We ran r2SCAN+rVV10 in VASP on pyridine adsorbed on bare rutile GeO2(110) (intact molecule, surface coverage 0.93 nm^-2) (remark: depends on the slab's thickness) and found that its E_slab+ads − E_slab − E_ads,free is -2.01 eV.
We ran RPBE-D3//r2SCAN+rVV10 on aniline adsorbed on clean InAs(110) (intact molecule, surface coverage 0.64 nm^-2) (remark: the same calculation in r2SCAN+rVV10 missed its lab check) and found that its E_slab+ads − E_slab − E_ads,free is -0.99 eV.
When Al(Me-amd)I2 on the Al-terminated NiAl(100) surface (Me-amd: N,N'-dimethylacetamidinate) is calculated with RPBE//rev-vdW-DF2 (remark: the same calculation in rev-vdW-DF2 missed its lab check; a bond is so stretched that an adsorbate may be little more than its pieces), the chemisorption or physisorption energy (negative if bound) is -1.42 eV and the formation energy relative to Al(s), CH4(g), NH3(g), HI(g) and H2(g) is 0.80 eV.
When Si2Cl6 adsorbed on hydroxylated m-HfO2(001), 7.6 bridging OH nm⁻² (intact molecule, surface coverage 0.95 nm^-2) is calculated with HSE06-D3//r2SCAN+rVV10 (remark: not checked against measurements; partly dissociated, with a bond stretched by over 18%), the E_slab+ads − E_slab − E_ads,free is -2.46 eV.
When Sc(acac)3 adsorbed on Al/Sc-terminated Al3Sc(111) precovered with 6.9 H per nm² (2.03 nm² cell, acac: acetylacetonate) is calculated with r2SCAN+rVV10//rev-vdW-DF2 (remark: the same calculation in rev-vdW-DF2 missed its lab check on clean surfaces; the search may have missed a lower arrangement of the layer), the chemisorption or physisorption energy (negative if bound) is -2.32 eV and the ΔΔE_ads vs. clean surface (positive = weaker binding) is 0.79 eV.
When HCl adsorbate on delta-Ni2Si(100) indexed with b < a < c, Ni termination, precovered with SiCl at 9.6 nm⁻² (1.05 nm² surface supercell) is calculated with optB88-vdW//rev-vdW-DF2 (remark: the same calculation in rev-vdW-DF2 missed its lab check on clean surfaces), the chemisorption or physisorption energy (negative if bound) is -0.25 eV.
We ran RPBE-D3//r2SCAN+rVV10 on SiMe3Cl adsorbed on fluorinated wurtzite ZnO(0001), with 5.6 bridging F per nm² (intact molecule, surface coverage 0.92 nm^-2) (remark: not checked against measurements; the slab has an unscreened polarization field; at best metastable, as a reacted form is lower in r2SCAN+rVV10; a bond of the surface opens) and found that its E_slab+ads − E_slab − E_ads,free is -0.85 eV.
When H2 on Rh(211) with 7.5 preadsorbed O atoms per nm² (1.07 nm² surface supercell) is calculated with r2SCAN+rVV10//rev-vdW-DF2 (remark: the same calculation in rev-vdW-DF2 missed its lab check on clean surfaces; the slab's lower magnetic state isn't used), the chemisorption or physisorption energy (negative if bound) is -0.51 eV.
When GaEt3 adsorbed on Ge(100)-(2×1), with one OH and one H on each dimer, and every OH on the same side of the row (coverage 0.78 per nm², intact) is calculated with HSE06-D3//r2SCAN+rVV10 (remark: not checked against measurements; at best metastable, as a reacted form is lower in r2SCAN+rVV10), the E_slab+ads − E_slab − E_ads,free is -1.20 eV.
When HF on the Al-terminated (110) surface of D0₂₃ ZrAl3 is calculated with rev-vdW-DF2 (remark: this method missed its lab check; some starts fell apart, so it may be short-lived), the chemisorption or physisorption energy (negative if bound) is -0.29 eV.
We ran r2SCAN+rVV10//rev-vdW-DF2 on N2H4 adsorbed on Ru(0001) precovered with 1.3 hfac per nm² (1.59 nm² cell, hfac: hexafluoroacetylacetonate) (remark: the same calculation in rev-vdW-DF2 missed its lab check on clean surfaces) and found that its chemisorption or physisorption energy (negative if bound) is -2.66 eV.
When surface-bound MoOBr3 on silicon-terminated Mo5Si3(110) is calculated with r2SCAN+rVV10//rev-vdW-DF2 (remark: the same calculation in rev-vdW-DF2 missed its lab check), the chemisorption or physisorption energy (negative if bound) is -3.82 eV and the formation energy referenced to solid Mo and gas-phase HBr, H2O and H2 is -4.58 eV.
When Al(CH3)2Cl adsorbed on Al-terminated RuAl(100) precovered with 2.5 Me-amd per nm² (1.61 nm² cell, Me-amd: N,N'-dimethylacetamidinate) is calculated with r2SCAN+rVV10//rev-vdW-DF2 (remark: the same calculation in rev-vdW-DF2 missed its lab check on clean surfaces), the chemisorption or physisorption energy (negative if bound) is -1.66 eV.
We ran RPBE-D3//r2SCAN+rVV10 on O2 adsorbate on Cl-modified α-cristobalite SiO2(101) (Cl: 4.9 nm⁻²) (intact molecule, surface coverage 0.61 nm^-2) (remark: not checked against measurements) and found that its E_slab+ads − E_slab − E_ads,free is -0.07 eV.
When atomic Cl adsorbed on Si-terminated CoSi2(111) precovered with 0.7 iPr-dad per nm² (1.49 nm² cell, iPr-dad: 1,4-diisopropyl-1,4-diazabutadiene) is calculated with rev-vdW-DF2 (remark: this method missed its lab check on clean surfaces), the chemisorption or physisorption energy (negative if bound) is -3.29 eV.
When atomic I adsorbed on Si-terminated NiSi2(111) precovered with 6.1 I per nm² (1.15 nm² cell) is calculated with r2SCAN+rVV10//rev-vdW-DF2 (remark: the same calculation in rev-vdW-DF2 missed its lab check on clean surfaces), the chemisorption or physisorption energy (negative if bound) is -2.10 eV and the ΔΔE_ads vs. clean surface (positive = weaker binding) is 0.49 eV.
We ran r2SCAN+rVV10//rev-vdW-DF2 on MoCl4 on the Si-terminated tetragonal MoSi2(112) surface at an initial H coverage of 7.3 atoms/nm² (1.24 nm² surface supercell) (remark: the same calculation in rev-vdW-DF2 missed its lab check on clean surfaces) and found that its chemisorption or physisorption energy (negative if bound) is -2.11 eV.
When cyclo[CH2CH2CH2CH2CH2CH2]* on C49-TiSi2(021), Si termination, indexed with a < c < b is calculated with optB88-vdW//rev-vdW-DF2 (remark: the same calculation in rev-vdW-DF2 missed its lab check), the chemisorption or physisorption energy (negative if bound) is -0.51 eV and the E_f (vs. CH4(g), H2(g)) is 3.32 eV.
We ran RPBE//rev-vdW-DF2 on Mo((CH3)3CN)2(N(CH3)2)2 adsorbed on Mo(321) precovered with 1.8 (CH3)3CN per nm² (1.67 nm² surface supercell) (remark: the same calculation in rev-vdW-DF2 missed its lab check on clean surfaces; it may split as it lands) and found that its chemisorption or physisorption energy (negative if bound) is 0.35 eV.
When NH2 adsorbed on β-Si3N4(10-10) with 4.5 NH2 and 4.5 NH per nm² (intact molecule, surface coverage 0.76 nm^-2) is calculated with HSE06-D3//r2SCAN+rVV10 (remark: not checked against measurements), the E_slab+ads − E_slab − E_ads,free is -0.41 eV.
When W(CO)6 on the 0.5 ML threefold-O (2×1) precovered W(110) surface (intact molecule, surface coverage 0.88 nm^-2) is calculated with rev-vdW-DF2 (remark: not checked against measurements; at best metastable, as a reacted form is lower in r2SCAN+rVV10), the E_slab+ads − E_slab − E_ads,free is -0.70 eV.
When atomic N adsorbed on hydroxylated α-Al2O3(1-102), with 4.1 terminal OH and 4.1 bridging OH per nm² (coverage 0.82 per nm²) is calculated with RPBE-D3//r2SCAN+rVV10 (remark: not checked against measurements; at best metastable, as a reacted form is lower in r2SCAN+rVV10; a bond of the surface opens), the E_slab+ads − E_slab − E_ads,free is -1.33 eV and the ΔE_ads relative to ½ N2(g) is 3.73 eV.
We ran r2SCAN+rVV10 on EtOH adsorbed on fluorinated monoclinic ZrO2(001), with 7.5 bridging F per nm² (intact molecule, surface coverage 0.93 nm^-2) (remark: not checked against measurements) and found that its E_slab+ads − E_slab − E_ads,free is -1.49 eV.
When SiH2Cl2 adsorbed on the Ru/Si-terminated (110) facet of RuSi with CsCl-type structure at an Si precoverage of 14.4 per nm² (0.97 nm² surface supercell) is calculated with RPBE//rev-vdW-DF2 (remark: the same calculation in rev-vdW-DF2 missed its lab check on clean surfaces), the chemisorption or physisorption energy (negative if bound) is 0.19 eV.
When SiH2Cl2/Ag(111), clean surface (intact molecule, surface coverage 0.87 nm^-2) is calculated with r2SCAN+rVV10 (remark: this method missed its lab check), the E_slab+ads − E_slab − E_ads,free is -0.48 eV.
When CF3CHO adsorbed on Ir(111) precovered with 2.9 I per nm² (1.03 nm² cell) is calculated with RPBE//rev-vdW-DF2 (remark: the same calculation in rev-vdW-DF2 missed its lab check on clean surfaces), the chemisorption or physisorption energy (negative if bound) is -0.08 eV and the ΔΔE_ads vs. clean surface (positive = weaker binding) is -0.06 eV.
We ran ωB97M-V//r2SCAN+rVV10 on GeH4 adsorbed on fluorinated rutile TiO2(110) with 5.2 terminal and 5.2 bridging F per nm² (intact molecule, surface coverage 0.87 nm^-2) (remark: not checked against measurements; depends on the slab's thickness; the surface is metastable, as it has a lower form; at best metastable, as a reacted form is lower in r2SCAN+rVV10) and found that its E_slab+ads − E_slab − E_ads,free is -0.20 eV.
We ran r2SCAN+rVV10//rev-vdW-DF2 on monatomic iodine adsorbed on the (111) facet of NiSi terminated by both Ni and Si after uptake of 13.0 oxygen adatoms per square nanometer (1.16 nm² surface supercell) (remark: the same calculation in rev-vdW-DF2 missed its lab check on clean surfaces; the surface itself rearranges; the layer rearranges into a lower form than its reference; may include a further rebuilding of the surface) and found that its chemisorption or physisorption energy (negative if bound) is -1.65 eV and its ΔΔE_ads vs. clean surface (positive = weaker binding) is 1.26 eV.
When MeCpH adsorbed on Hf/N-terminated HfN(100) (MeCpH: 1-methylcyclopentadiene) is calculated with optB88-vdW//rev-vdW-DF2 (remark: the same calculation in rev-vdW-DF2 missed its lab check), the chemisorption or physisorption energy (negative if bound) is -1.88 eV and the E_f (vs. CH4(g), H2(g)) is 4.57 eV.
We ran r2SCAN+rVV10//rev-vdW-DF2 on Si3H8 adsorbed on the Si-terminated NbSi2(10-12) surface pre-covered by 16.3 F nm⁻² (1.53 nm² surface supercell) (remark: the same calculation in rev-vdW-DF2 missed its lab check on clean surfaces; the surface itself rearranges; the layer rearranges into a lower form than its reference; it may split as it lands; the layer has a lower arrangement that the search missed; may include a further rebuilding of the surface) and found that its chemisorption or physisorption energy (negative if bound) is -0.33 eV.
When Al(dmap)Cl2 adsorbed on Al/Cu-terminated θ-CuAl2(101) (dmap: 1-dimethylamino-2-propoxide) is calculated with RPBE//rev-vdW-DF2 (remark: the same calculation in rev-vdW-DF2 missed its lab check), the chemisorption or physisorption energy (negative if bound) is -0.29 eV and the formation energy with respect to solid Al and gas-phase CH4, H2O, NH3, HCl and H2 is 1.81 eV.
When WO2Cl2 on the Si-terminated tetragonal WSi2(112) surface at an initial O coverage of 12.9 atoms/nm² (1.24 nm² surface supercell) is calculated with r2SCAN+rVV10//rev-vdW-DF2 (remark: the same calculation in rev-vdW-DF2 missed its lab check on clean surfaces; the surface itself rearranges; an adsorbed state may be short-lived; it may split as it lands; may include a further rebuilding of the surface), the chemisorption or physisorption energy (negative if bound) is -1.30 eV.